Calculated properties

An As atom occupying a Se lattice site in Ba2 O2 Ru1 Se2 in C2/m, monoclinic (x_As = 12.5%) was studied in r²SCAN, where its net spin magnetic moment per cell equals 7 μB and its maximum local spin moment equals 1.241 μB.
A Cd atom occupying a Ga lattice site in F6 Ga1 Rb3 in P-1, triclinic (1/4 substitution) was studied in r²SCAN, where its net spin magnetic moment per cell equals 1 μB and its maximum local spin moment equals 0.202 μB.
Ag substituting for Si in B20 CoSi in P213 (1 in 16) was studied in GGA-PBEsol (remark: doubtful: the moment doesn't fit the electron count, so bands are partly filled on this k-mesh), where its net spin magnetic moment per cell equals 1.627 μB and its maximum local spin moment equals 0.175 μB.
Within r2SCAN+D3(BJ), a P atom occupying a S lattice site in Ga1 In1 S1 Se1 in C2/m, monoclinic (1/6 substitution) (remark: doubtful) is found to have a net spin magnetic moment per cell of 0.355 μB and a maximum local spin moment of 0.141 μB.
A neutral Se interstitial in Cr5 Na1 Se8 in C2/m, monoclinic (supercell size: 28 atoms) was studied in GGA-PBEsol, where its net spin magnetic moment per cell equals 30 μB and its maximum local spin moment equals 2.960 μB.
Within HSE06, a Bi atom occupying a S lattice site (site 8 of 8) in ordered Cd0.75Hg0.25S in P1, triclinic (1/16 substitution) (remark: doubtful) is found to have a net spin magnetic moment per cell of 1 μB and a maximum local spin moment of 0.283 μB.
A neutral Ga vacancy defect (site 2 of 5) in Ga5 In1 P6 in Pm, monoclinic (supercell size: 24 atoms) was studied in r2SCAN+D3(BJ)-ATM (remark: doubtful: the moment doesn't fit the electron count, so bands are partly filled on this k-mesh), where its net spin magnetic moment per cell equals 1.469 μB and its maximum local spin moment equals 0.279 μB.
Within BEEF-vdW, Sb substituting for S (site 5 of 5) in Sr2B2S5 in P1 (1 in 20) is found to have a net spin magnetic moment per cell of 1 μB and a maximum local spin moment of 0.293 μB.
A Pt atom occupying an Y lattice site in wakefieldite (yttrium orthovanadate) (1/6 substitution) was studied in GGA-PBEsol, where its net spin magnetic moment per cell equals 1 μB and its maximum local spin moment equals 0.426 μB.
A Bi atom occupying a Se lattice site in Fr1 Hg1 Li1 Se2 in I-4m2, tetragonal (1/10 substitution) was studied in r²SCAN, where its net spin magnetic moment per cell equals 1 μB and its maximum local spin moment equals 0.368 μB.
Within GGA-PBEsol, a N atom occupying an O lattice site (site 3 of 3) in Be1 O6 V2 in C2, monoclinic (x_N = 8.33%) is found to have a net spin magnetic moment per cell of 1 μB and a maximum local spin moment of 0.559 μB.
A Li atom occupying a Ge lattice site in thortveitite-type scandium pyrogermanate (x_Li = 25%) was studied in r²SCAN, where its net spin magnetic moment per cell equals 3 μB and its maximum local spin moment equals 0.733 μB.
A Gd atom occupying a La lattice site in La2 O2 Pd1 in I4/mmm, tetragonal (1/10 substitution) was studied in TASK, where its net spin magnetic moment per cell equals 7 μB and its maximum local spin moment equals 6.758 μB.
Within r2SCAN+rVV10, Ag substituting for Ca in CaPbHf2O6 in Imm2 (1 in 4) (remark: doubtful) is found to have a net spin magnetic moment per cell of 0.186 μB and a maximum local spin moment of 0.019 μB.
Y substituting for Np in NpTe in Fm-3m (1 in 16) was studied in HSE06, where its net spin magnetic moment per cell equals 64.71 μB and its maximum local spin moment equals 3.876 μB.
Within r²SCAN, a Gd atom occupying a vanadium lattice site in tetragonal lanthanum vanadate (1/6 substitution) is found to have a net spin magnetic moment per cell of 5 μB and a maximum local spin moment of 6.577 μB.
Within r2SCAN+rVV10, a Fe atom occupying a Sc lattice site in thortveitite (scandium disilicate) (1/8 substitution) is found to have a net spin magnetic moment per cell of 5 μB and a maximum local spin moment of 4.114 μB.
A P atom occupying a S lattice site (site 1 of 3) in Cu1 S7 Sn1 Y3 in P6_3, hexagonal (1/14 substitution) was studied in MS-PBEl (remark: doubtful: the moment doesn't fit the electron count, so bands are partly filled on this k-mesh), where its net spin magnetic moment per cell equals 0.848 μB and its maximum local spin moment equals 0.154 μB.
A neutral H interstitial in LiMnSb in P4/nmm (24-atom cell) was studied in AM05, where its net spin magnetic moment per cell equals 1 μB and its maximum local spin moment equals 3.958 μB.
Te substituting for I (next to 2 Cd) in CdZnI4 in P-4m2 (1 in 16) was studied in SCAN+rVV10, where its net spin magnetic moment per cell equals 1.002 μB and its maximum local spin moment equals 0.445 μB.
A Ba atom occupying a K lattice site in Cl1 H1 I1 K1 in Pm, monoclinic (1/8 substitution) was studied in GGA-PBEsol (remark: doubtful: the moment doesn't fit the electron count, so bands are partly filled on this k-mesh), where its net spin magnetic moment per cell equals 0.750 μB and its maximum local spin moment equals 0.135 μB.
A C atom occupying an O lattice site in ilmenite cadmium metastannate (1/24 substitution) was studied in r2SCAN+D3(BJ), where its net spin magnetic moment per cell equals 2 μB and its maximum local spin moment equals 1.075 μB.
Si substituting for Al in In2CrAlO6 in R3 (1 in 4) was studied in GGA-PBEsol (remark: doubtful: the moment doesn't fit the electron count, so bands are partly filled on this k-mesh), where its net spin magnetic moment per cell equals 12.48 μB and its maximum local spin moment equals 2.588 μB.
A Te atom occupying a Br lattice site (site 2 of 2) in Br2 Cl1 Cs4 H1 in P2/m, monoclinic (1/8 substitution) was studied in r²SCAN, where its net spin magnetic moment per cell equals 1 μB and its maximum local spin moment equals 0.770 μB.